First-principles data

Task: estimate the DFT (r2SCAN) result for Sn6AgAu2Pd3 (100) in C2/m (6.6 Å film).
Answer: electronic density of states near the Fermi level (within about 0.2 eV) 0.401 states/eV per atom

Task: estimate the DFT (r2SCAN) result for an ultrathin sheet of vanadium diselenide (VSe2).
Answer: IP 5.93 eV

Q: What does DFT (r2SCAN) give for Re at the Sn position in stannite-type Cu2HgSnSe4 (1/4 substitution)?
A: The substitution energy is 2.07 eV.

Q: What does DFT (r2SCAN) give for Pd3AsSe (001) in C2/m (6.4 Å film)?
A: The work function is 4.98 eV.

Task: estimate the PET-OMAD-S+D3(BJ) (machine-learned potential) result for Hg3Zn5Se4Te4 in Cm.
Answer: enthalpy of formation -0.28 eV atom⁻¹

Task: estimate the DFT-PBEsol result for SrBa in I4_1/amd.
Answer: enthalpy of formation 0.00 eV atom⁻¹

Q: What does MACE-MPA-0 (machine-learned potential) give for MnCoS3 (100) in P2_1/m (11.3 Å film)?
A: The γ_surf is 0.43 J/m².

Task: estimate the DFT (r2SCAN) result for Al2Ti6C (111) in Fm-3m (4.7 Å film).
Answer: electronic density of states near the Fermi level (within about 0.2 eV) 0.712 states/eV per atom, spin polarization near the Fermi level 23.78 % and highest spin moment of any atom 0.854 μ_B

Q: What does DFT (r2SCAN) give for nickel on the tin site (Ni_Sn) in hexagonal SnTi3 (1 in 6)?
A: The electronic density of states near the Fermi level (within about 0.4 eV) is 1.130 states/eV per atom.

Q: What does DFT-PBEsol give for vanadium on the chromium site (site 1 of 2) in Cr2Mo2CN3 in P3m1 (12.5% V)?
A: The electronic density of states near the Fermi level (within about 0.4 eV) is 0.442 states/eV per atom.

Q: What does HSE12s give for AlInSr3Si2 (010) in Imm2 (9.5 Å film)?
A: The work function is 3.15 eV.

Task: estimate the DFT (r2SCAN) result for C substituting for P (site 1 of 5) in In5AlP5As in Cm (1 in 15).
Answer: lattice constant a 13.63 Å, lattice parameter b 4.075 Å, unit-cell parameter c 11.71 Å, mean distance between the dopant and its 4 nearest neighbours 2.132 Å and atomic volume change ΔΩ/Ω_0 -2.760 %

Q: What does hybrid DFT (HSE06) give for the neutral yttrium vacancy (V_Y) in CuNiY in Pmma (24-atom cell, from the pure elements) (remark: doubtful: it includes the strain energy of another functional's geometry)?
A: The formation energy is 3.69 eV.

Q: What does DFT (r2SCAN) give for silver on the lead site (Ag_Pb) (site 1 of 2) in NbZrPb2O6 in R3m (1 in 8)?
A: The electronic density of states near the Fermi level (within about 0.4 eV) is 0.295 states/eV per atom.

Q: What does DFT (r2SCAN) give for GaInAg2Ca4 (11-20) in R-3m (7.8 Å film)?
A: The work function is 3.34 eV.

Q: What does DFT (LDA) give for the neutral nickel vacancy (V_Ni) in NiScMg in P4/mmm (24-atom cell, from the pure elements) (remark: doubtful: it includes the strain energy of another functional's geometry)?
A: The formation energy is 1.12 eV.